Computed values

compound & space group & case & functional & result \\
\hline
CuPdLaCa & F-43m, no. 216 & lutetium substituting for lanthanum (LuLa), 1 in 8 & DFT (r2SCAN) & cell length a 7.147 angstrom; mean distance between the dopant and its 8 nearest neighbours 2.927 angstrom; volume change per atom -1.623 % \\
wurtzite boron phosphide & - & platinum substituting for boron (PtB), 1 in 36 & DFT (r2SCAN) & cell length a 3.201 angstrom; unit-cell edge length c 5.350 angstrom; mean distance between the dopant and its 4 nearest neighbours 2.217 angstrom; volume change per atom 1.686 % \\
HfGe2Si3N8 & R-3m & Al substituting for Si, 1 in 6 & DFT (r2SCAN) & cell length a 5.769 angstrom; unit-cell edge length c 14.23 angstrom; mean distance between the dopant and its 6 nearest neighbours 1.991 angstrom; volume change per atom 0.753 % \\
BiSnBa2O6 & Fm-3m, no. 225 & iron substituting for bismuth (FeBi), 1 in 4 & DFT (r2SCAN) & cell length a 8.401 angstrom; mean distance between the dopant and its 6 nearest neighbours 2.090 angstrom; volume change per atom -3.911 % \\
LaAuZn2Ge & I4mm & Ni substituting for Au, 1 in 5 & DFT (r2SCAN) & cell length a 4.249 angstrom; unit-cell edge length c 10.98 angstrom; mean distance between the dopant and its 5 nearest neighbours 2.410 angstrom; volume change per atom -1.685 % \\
NiPdGe & P4/nmm, no. 129 & magnesium substituting for nickel (MgNi), 1 in 8 & DFT (r2SCAN) & cell length a 3.651 angstrom; unit-cell edge length c 6.240 angstrom; mean distance between the dopant and its 8 nearest neighbours 2.574 angstrom; volume change per atom 2.701 % \\
SnTi2N & P63/mmc, no. 194 & - & DFT (r2SCAN) & cell length a 3.156 angstrom; unit-cell edge length c 13.41 angstrom \\
AlInSbAs & P3m1, no. 156 & - & DFT (r2SCAN) & cell length a 4.334 angstrom; unit-cell edge length c 7.111 angstrom \\
V5S8 (pentavanadium octasulfide) & C2/m, no. 12 & zinc substituting for vanadium (Zn_V) (site 1 of 3), 1 in 10 & DFT (PBEsol) & cell length a 11.10 angstrom; unit cell dimension b 6.508 angstrom; unit-cell edge length c 7.787 angstrom; mean distance between the dopant and its 6 nearest neighbours 2.436 angstrom; volume change per atom 1.785 % \\
Zn2HgS3 & R3m, no. 160 & aluminum substituting for zinc (AlZn) (site 1 of 2), 1 in 8 & DFT (r2SCAN) & cell length a 3.904 angstrom; unit-cell edge length c 29.81 angstrom; mean distance between the dopant and its 4 nearest neighbours 2.302 angstrom; volume change per atom 1.407 % \\
Pt3Mg4 & R-3m, no. 166 & - & DFT (r2SCAN) & cell length a 4.451 angstrom; unit-cell edge length c 21.28 angstrom; crystallographic density Dx 9.311 g/cm³; mean distance to the closest neighbouring atom 2.670 angstrom; shortest interatomic distance 2.655 angstrom \\
CdI2-type silicon disulfide & - & niobium substituting for silicon (NbSi), 6.25% Nb & r2SCAN+D3(BJ) & cell length a 3.299 angstrom; unit-cell edge length c 5.851 angstrom; mean distance between the dopant and its 6 nearest neighbours 2.457 angstrom; volume change per atom 1.418 % \\
monoclinic silver carbonate & - & selenium substituting for carbon (SeC), 25% Se & DFT (r2SCAN) & cell length a 3.462 angstrom; unit cell dimension b 9.847 angstrom; unit-cell edge length c 4.688 angstrom; mean distance between the dopant and its 3 nearest neighbours 1.711 angstrom; volume change per atom 6.370 % \\
TeSO4 & Ima2, no. 46 & - & hybrid DFT (HSE06) & cell length a 6.547 angstrom; unit cell dimension b 12.36 angstrom; unit-cell edge length c 4.526 angstrom; crystallographic density Dx 4.056 g/cm³; mean distance to the closest neighbouring atom 1.645 angstrom; shortest interatomic distance 1.512 angstrom \\
MoW2 & - & slab cut parallel to the (101) plane, about 12 Å thick ({310} on the underlying cubic axes) & DFT (PBEsol) & cell length a 3.145 angstrom; unit cell dimension b 9.944 angstrom; mean distance to the closest neighbouring atom 2.648 angstrom; vertical height h between the lowest and highest atoms 10.51 angstrom \\
ZrTe (zirconium monotelluride) & P-6m2, no. 187 & sodium substituting for zirconium (NaZr), 4.17% Na & DFT (r2SCAN) & cell length a 3.821 angstrom; unit-cell edge length c 3.869 angstrom; mean distance between the dopant and its 6 nearest neighbours 2.973 angstrom; volume change per atom 0.839 % \\
Sn2Ni2Cu3Ag & C2/m, no. 12 & - & DFT (r2SCAN) & cell length a 7.429 angstrom; unit cell dimension b 4.352 angstrom; unit-cell edge length c 7.429 angstrom; crystallographic density Dx 9.514 g/cm³; mean distance to the closest neighbouring atom 2.563 angstrom; Ag–neighbour distance averaged over the 14 closest atoms 2.835 angstrom \\
Ga5InP4As2 & Cm, no. 8 & cadmium substituting for gallium (CdGa) (site 4 of 5), 1 in 15 & DFT (r2SCAN) & cell length a 14.83 angstrom; unit cell dimension b 3.930 angstrom; unit-cell edge length c 9.479 angstrom; mean distance between the dopant and its 4 nearest neighbours 2.572 angstrom; volume change per atom 1.001 % \\
NbAlMg4O8 & F-43m, no. 216 & - & DFT (r2SCAN) & cell length a 8.361 angstrom \\
Ga3RhCa3Ge2 & P-62m, no. 189 & - & DFT (r2SCAN) & cell length a 6.900 angstrom; unit-cell edge length c 4.367 angstrom \\
K2NaIrCl6 & I4/m & I substituting for Cl (2-fold site), 1 in 18 & DFT (r2SCAN) & cell length a 6.983 angstrom; unit-cell edge length c 10.55 angstrom; ⟨dNN⟩ at the dopant site 2.622 angstrom; volume change per atom 2.682 % \\
Nb2IrPdSi2 & Pmc21 & Ge substituting for Si (site 1 of 2), 1 in 8 & DFT (r2SCAN) & cell length a 3.794 angstrom; unit cell dimension b 7.372 angstrom; unit-cell edge length c 6.437 angstrom; mean distance between the dopant and its 9 nearest neighbours 2.624 angstrom; volume change per atom 0.660 % \\
Nb2FeGa3 & P63/mmc & - & DFT (PBEsol) & cell length a 5.028 angstrom; unit-cell edge length c 7.848 angstrom \\
δ-Al3Ni2 & P-3m1 & Ru substituting for Ni, 1 in 12 & DFT (r2SCAN) & cell length a 4.018 angstrom; unit-cell edge length c 4.905 angstrom; mean distance between the dopant and its 11 nearest neighbours 2.568 angstrom; volume change per atom 1.506 % \\